Simulation summary

With HSE06 hybrid DFT, we obtain for FeVTa in Imma, #74 an average DOS within approximately ±0.4 eV of the Fermi level of 0.575 states/eV per atom, a Voigt–Reuss–Hill shear modulus of 78.45 GPa, a Hill-averaged Young's modulus of 213.4 GPa, a polycrystalline Poisson's ratio ν (Hill average) of 0.360, a longitudinal sound speed in the polycrystalline material of 5.516 km s⁻¹ and a polycrystalline shear wave velocity of 2.579 km s⁻¹. With PET-MAD-S 1.6 (machine-learned potential), we obtain for Br substituting for Cl in KLiPdCl6 in P312 (1 in 36) a substitution energy E_sub of 0.27 eV. With BLYP, we obtain for Zn3Ca2Sr in P4/mmm, #123 an average DOS within approximately ±0.2 eV of the Fermi level of 0.691 states/eV per atom. With r2SCAN meta-GGA, we obtain for the Al2Zn3Cu4(10-10) surface in P-3m1, #164 (film thickness 14.3 Å) (remark: doubtful: the cells may differ in a second way, such as a distortion that only some of them made, so their differences needn't come from the stated change) a surface energy σ of 1.26 J/m². With DFT-LDA, we obtain for the (110) surface of AuCu2Zn in Pmmm (17.4 Å film) an average DOS within approximately ±0.2 eV of the Fermi level of 0.299 states/eV per atom. Calculations on Ga3Co4Ge in P4/mmm, #123 with DFT (PBEsol) yield a bulk modulus B of 194 GPa. Calculations on the RuMoNbC(11-20) surface in P-6m2, #187 (film thickness 6.0 Å) with r2SCAN+D3(BJ)-ATM yield an average DOS within approximately ±0.2 eV of the Fermi level of 0.703 states/eV per atom. Calculations on Y4InGa3Al8 in I4/mmm with HSEsol yield a volume of 19.1 A^3/atom. With HSE06 hybrid DFT, we obtain for the neutral V_{In} defect (site 3 of 3) in Al4In3P6As in Cm, #8 (pure-element reservoirs, 42-atom supercell) (remark: doubtful: it includes the strain energy of another functional's geometry) a formation energy E_f of 4.85 eV. Calculations on AgInBi in Immm with r2SCAN+SOC (remark: doubtful: it includes the strain energy of another functional's geometry) yield a ΔE_f of 0.07 eV per atom. Calculations on V2Ti3ZrC6 in C2/m, #12 with MACE-MPA-0 (machine-learned potential) yield a Voigt–Reuss–Hill shear modulus of 177.1 GPa, a Hill-averaged Young's modulus of 435.5 GPa, a polycrystalline Poisson's ratio ν (Hill average) of 0.230, a longitudinal sound speed in the polycrystalline material of 9.553 km s⁻¹, a polycrystalline shear wave velocity of 5.659 km s⁻¹ and a θ_D^el of 859.6 K. Calculations on β-GaCo with HISS yield an average DOS within approximately ±0.4 eV of the Fermi level of 0.289 states/eV per atom. With vdW-DF3-opt2, we obtain for the AgPdSrSi2(100) surface in I-4m2, #119 (film thickness 6.5 Å) (remark: doubtful: it includes the strain energy of another functional's geometry) a surface energy σ of 1.18 J/m². Calculations on InB3N4 in P3m1, #156 with WC (remark: doubtful: it includes the strain energy of another functional's geometry) yield a ΔE_f of -0.59 eV per atom. Calculations on the (110) surface of Mg4ZnSn3 in P4/mmm (9.1 Å film) with r2SCAN+D3(BJ)-ATM yield a vacuum work function of 3.75 eV. Calculations on a neutral Ti-on-Bi antisite in TiBiSe2 in P-6m2 (36-atom cell) with PBEsol+DMFT yield a largest local d moment surviving at long times in the paramagnet of 1.113 μB and a largest instantaneous d-shell magnetic moment of 1.823 μB. Calculations on the Bi_{Se} defect (site 1 of 3) in Zn5Be2S4Se3 in R3m, #160 (substitution level 1/9) with HSE06 hybrid DFT yield a calculated gap between the highest occupied and lowest unoccupied levels of 0.000 eV. Calculations on the In_{Ga} defect in AlGa2Ca5 in Fmmm, #69 (substitution level 1/8) with r2SCAN meta-GGA yield an average DOS within approximately ±0.4 eV of the Fermi level of 0.748 states/eV per atom. Calculations on MoWS2Te2 in P2/m, #10 with SCAN+rVV10 (remark: doubtful) yield an electron effective mass of 0.65 m_0. With PET-OMat-S+D3(BJ) (machine-learned potential), we obtain for Al5N3As2 in C2, #5 a volume of 14.2 A^3/atom. Calculations on the ε-Ti2N(110) surface (film thickness 10.4 Å) with BEEF-vdW (remark: doubtful: it includes the strain energy of another functional's geometry) yield a surface energy σ of 2.49 J/m². Calculations on Na2AuBi in Cmcm with HSE06 hybrid DFT yield a calculated maximum gap around the Fermi energy of 0.669 eV and a calculated gap between the highest occupied and lowest unoccupied levels of 0.669 eV. Calculations on Rh7Nb3 in C2/m, #12 with r2SCAN meta-GGA yield an average DOS within approximately ±0.2 eV of the Fermi level of 0.684 states/eV per atom. Calculations on the neutral V_{Zr} defect in Pd2ZrSi2 in Cmc2_1, #36 (30-atom supercell) with r2SCAN-L yield an average DOS within approximately ±0.4 eV of the Fermi level of 0.439 states/eV per atom.